Relaxed structures from a DFT study of F on O's site next to Sc on Hf's site in HfO2 (Pca21)

They can include metastable forms and reference structures, such as a clean host or a free molecule. Learned potentials proposed many of the starting structures, and made any amorphous part.

A periodic cell (FHf47O95Sc, charge -2), relaxed in r2SCAN:
144
Lattice="-5.2462 -10.0603 5.0588 -5.2462 5.0301 -10.1176 5.2462 -5.0301 -10.1176" pbc="T T T"
Hf -0.134 -1.14 -17.687
O -1.355 -4.808 -16.463
O -1.41 0.197 -16.424
O -0.683 -2.149 -15.873
O -3.296 -2.888 -15.848
Hf -2.455 -6.175 -15.25
Hf 0.183 -3.851 -15.194
Hf -2.468 -1.194 -15.177
O -3.825 -5.248 -13.92
O -1.226 -4.809 -13.937
O -3.852 -0.201 -13.914
O -1.239 0.193 -13.887
O -1.918 -7.195 -13.555
O 0.704 -2.866 -13.357
O -4.513 -7.882 -13.292
O -4.526 -2.863 -13.309
O -1.923 -2.162 -13.331
Hf -0.197 -6.199 -12.731
Hf -5.402 -6.179 -12.641
Hf -2.811 -3.872 -12.638
Hf 2.459 -3.859 -12.64
Hf -0.184 -1.183 -12.628
Hf -2.797 1.169 -12.641
Hf -2.684 -8.756 -12.51
O -1.47 -10.006 -11.37
O 1.232 -5.266 -11.422
O -4.046 -5.182 -11.416
O -1.352 -4.888 -11.384
O 3.858 -4.817 -11.369
O -4.027 -0.188 -11.38
O -1.409 0.194 -11.362
O -4.053 -10.226 -11.34
O -0.979 -7.533 -11.317
O -5.957 -7.186 -10.81
O -3.302 -2.871 -10.803
O 1.926 -2.876 -10.829
O -5.944 -2.156 -10.812
O -0.695 -2.184 -10.807
O -3.314 2.183 -10.819
O -3.348 -7.888 -10.693
Hf -2.479 -11.242 -10.09
Hf -5.093 -8.88 -10.084
Hf 2.819 -6.172 -10.112
Hf -5.061 -3.882 -10.126
Hf 0.179 -3.922 -10.128
Hf -2.436 -1.186 -10.101
Hf -5.067 1.182 -10.118
Hf 0.139 -8.69 -10.011
Hf -2.236 -6.264 -10.013
O -3.854 -5.255 -8.86
O 1.459 -5.159 -8.856
O -3.838 -0.175 -8.867
O -6.462 0.206 -8.869
O -3.868 -10.278 -8.82
O -1.253 -9.819 -8.847
O -6.471 -4.824 -8.844
O 4.066 -4.83 -8.837
O -1.305 -4.638 -8.804
O -1.203 0.202 -8.842
O -1.917 -12.219 -8.271
O -7.176 -7.191 -8.288
O 3.321 -7.174 -8.288
O -4.545 -2.863 -8.312
O 0.701 -2.86 -8.279
O -7.183 -2.142 -8.296
O -4.54 2.18 -8.297
O -4.587 -7.933 -8.219
O -1.96 -2.101 -8.24
O 0.694 -7.947 -8.14
O -1.981 -7.164 -8.114
Hf -0.173 -6.157 -7.757
Hf -0.165 -11.193 -7.589
Hf 2.457 -8.876 -7.56
Hf -5.415 -6.2 -7.592
Hf -2.819 -3.858 -7.588
Hf -8.042 -3.843 -7.581
Hf 2.469 -3.839 -7.558
Hf -5.407 -1.161 -7.623
Hf -0.166 -1.184 -7.58
Hf -2.778 1.165 -7.59
Hf -2.814 -8.919 -7.547
O 1.264 -10.3 -6.347
O -4.039 -10.25 -6.294
O -1.41 -9.888 -6.325
O -9.274 -5.224 -6.293
O -4.046 -5.219 -6.31
O 1.216 -5.244 -6.339
O -1.407 -4.905 -6.313
O -6.659 -4.831 -6.308
O -4.013 -0.204 -6.341
O -1.4 0.19 -6.308
O -8.56 -2.867 -5.787
O -3.306 -2.878 -5.756
O -5.929 -2.157 -5.834
O -0.692 -2.182 -5.753
O -3.322 2.164 -5.785
O -0.673 -12.219 -5.739
O -3.278 -7.906 -5.697
O -5.927 -7.181 -5.749
F -0.669 -7.214 -5.706
O 1.921 -2.87 -5.745
Hf 0.168 -3.895 -5.07
Hf -5.096 -3.834 -5.06
Hf -2.445 -1.184 -5.057
Hf 0.219 -13.897 -5.009
Hf -2.433 -11.233 -5.048
Sc 0.245 -8.988 -5
Hf -5.075 -8.871 -5.034
Hf -7.691 -6.179 -5.014
Hf -2.511 -6.16 -5.026
O -3.837 -10.259 -3.778
O -1.226 -9.875 -3.774
O -3.832 -5.213 -3.786
O -6.409 -4.829 -3.758
O -1.224 -4.837 -3.791
O -3.83 -0.173 -3.826
O -1.208 0.192 -3.784
O -9.025 -5.184 -3.742
O -4.496 -2.824 -3.314
O -1.913 -12.233 -3.233
O -4.54 -7.891 -3.215
O -7.153 -7.214 -3.239
O -1.917 -7.187 -3.246
O 0.695 -2.873 -3.229
O -1.918 -2.151 -3.212
Hf -2.78 -8.892 -2.539
Hf -5.419 -6.192 -2.469
Hf -0.168 -6.224 -2.511
Hf -2.812 -3.845 -2.51
Hf -0.159 -1.168 -2.517
O -4.043 -5.169 -1.262
O -1.413 -4.816 -1.261
O -4.021 -10.259 -1.25
O -1.416 -9.86 -1.247
O -3.32 -7.881 -0.711
O -5.948 -7.229 -0.676
O -3.361 -2.816 -0.684
O -0.704 -2.16 -0.703
Hf -2.453 -11.229 0.01
Hf -5.066 -8.891 0.013
Hf -2.481 -6.17 -0.002
O -3.837 -10.257 1.288
O -3.857 -5.201 1.257
O -4.547 -7.886 1.826
